Simulation summary

aqueous [Ru(C2H3N3)(OH)(H2O)4]²⁺, octahedral, doublet, ligand bound by 1 ring N, protonated at ring N; ligand, in any protonation state: 1,2,4-triazole / B3LYP-D4/C-PCM with no outer waters / bond distance from Ru to the endocyclic N atom of the ligand 2.029 angstrom / Ru–O(hydroxo) bond length 1.914 angstrom / shortest Ru–OH2 bond length 2.068 angstrom / longest Ru–OH2 bond length 2.143 angstrom
[Ru(C2H3N3)(H2O)5]²⁺ in aqueous solution, octahedral, singlet, ligand bound by 1 ring N, protonated at ring N; ligand, in any protonation state: 1,2,4-triazole / B3LYP-D4/C-PCM with no outer waters / bond distance from Ru to the endocyclic N atom of the ligand 2.018 angstrom / shortest Ru–OH2 bond length 2.134 angstrom / longest Ru–OH2 bond length 2.180 angstrom